Computed values

crystal; system; functional; remark; result
bilayer of GaSe-type Ga2SSe (S-Ga-Ga-Se from the bottom) on GaSe in AbbA AccA stacking; sites lettered from the bottom, anions in capitals, strained to a common lattice; r²SCAN+rVV10; not checked against measurements; "ΔE w.r.t. AbbA BaaB stacking 67.11 meV per unit cell; vertical separation between the closest atomic planes of neighboring layers 3.906 Å; electrostatic potential offset between vacuum plateaus (top minus bottom) 236.4 mV"
antiparallel bilayer of GaSe-type GaTe in AbbA AccA stacking; sites lettered from the bottom, anions in capitals; rev-vdW-DF2; "not checked against measurements; sensitive to the choice of valence shells"; "ΔE w.r.t. AbbA BaaB stacking 84.10 meV per unit cell; vertical separation between the closest atomic planes of neighboring layers 4.218 Å"
bilayer of GaSe-type GaInS2 (S-Ga-In-S from the bottom) on GaSe with its upper layer shifted 5/12 of the cell's long diagonal from AbbA AccA stacking; sites lettered from the bottom, anions in capitals, strained to a common lattice, AbbA BaaB is at 1/3; r²SCAN+rVV10; not checked against measurements; "ΔE w.r.t. AbbA BaaB stacking 8.17 meV per unit cell; vertical separation between the closest atomic planes of neighboring layers 3.299 Å; electrostatic potential offset between vacuum plateaus (top minus bottom) -398.0 mV"
bilayer of GaSe-type GaInS2 (S-Ga-In-S from the bottom) in AbbA CbbC stacking; sites lettered from the bottom, anions in capitals; optB86b-vdW; not checked against measurements; "ΔE w.r.t. AbbA BaaB stacking -1.21 meV per unit cell; vertical separation between the closest atomic planes of neighboring layers 3.006 Å; electrostatic potential offset between vacuum plateaus (top minus bottom) -680.0 mV; wavenumber of the rigid-layer shear mode 15.8 cm^-1; rigid-layer LBM frequency 26.9 cm^-1"